{"compound": "SrLaCoH₆", "space_group": "F-43m", "method": "DFT (r2SCAN)", "remark": "doubtful: it includes the strain energy of another functional's geometry", "heat of formation [eV per atom]": -0.57}
{"compound": "Ti₂NbRu₃", "space_group": "P4/mmm", "system": "(110) surface plane, 8.7 Å thick film", "method": "hybrid DFT (HSE06)", "calculated E_gap [eV]": 0.00}
{"compound": "monoclinic zinc diarsenide", "system": "chlorine-for-arsenic substitution (site 3 of 4), site fraction 1/16", "experiment": "undoped ZnAs2 (P21/c): band gap = 0.92 eV", "method": "PBE0", "calculated largest energy gap near the Fermi level [eV]": 1.671, "calculated electronic gap between occupied and empty levels [eV]": 1.671}
{"compound": "PdTe (palladium monotelluride)", "system": "(11-20)-oriented slab, ~10 Å thick, outermost Pd replaced by Fe", "method": "TM", "remark": "doubtful", "spin polarization P close to the Fermi level [%]": -10.36}
{"compound": "thortveitite-type scandium pyrogermanate", "system": "(110) surface plane, 15.4 Å thick film", "method": "hybrid DFT (HSE06)", "calculated E_g^dir [eV]": 5.941}
{"compound": "O1-nickel dioxide", "method": "M11", "calculated largest energy gap near the Fermi level [eV]": 7.576, "calculated electronic gap between occupied and empty levels [eV]": 7.576}
{"compound": "Mg₄NiO₅", "space_group": "C2/m", "system": "iron-for-nickel substitution, site fraction 1/5", "method": "PBEsol+DMFT", "maximum long-time d-shell magnetic moment in the paramagnetic phase [μ_B]": 3.840, "largest instantaneous d-shell magnetic moment [μ_B]": 3.859}
{"compound": "PbO₂ (lead dioxide)", "space_group": "Pnma", "system": "cobalt-for-lead substitution, site fraction 1/8", "method": "DFT (r2SCAN)", "density of states within about 0.4 eV of the Fermi energy [states/eV per atom]": 0.109, "spin polarization P close to the Fermi level [%]": -64.99, "net spin magnetisation per cell [μ_B]": 1.094, "largest on-site spin moment [μ_B]": 0.781}
{"compound": "HgZn4S3Se2", "space_group": "Imm2", "system": "(010) surface, 7.9 Å film", "method": "hybrid DFT (HSE06)", "γ_surf [J/m2]": 0.35}
{"compound": "Sr3Ca4Zn", "space_group": "P4/mmm", "method": "DFT-LDA", "remark": "doubtful: it includes the strain energy of another functional's geometry", "heat of formation [eV per atom]": 0.04}
{"compound": "RbMn₂Cr₃S₈", "space_group": "Cm", "method": "PBEsol+DMFT", "calculated E_gap [eV]": 0.00}
{"compound": "TiMn2Ga3", "space_group": "Cmmm", "method": "PBEsol+DMFT", "maximum long-time d-shell magnetic moment in the paramagnetic phase [μ_B]": 2.615, "largest instantaneous d-shell magnetic moment [μ_B]": 3.027}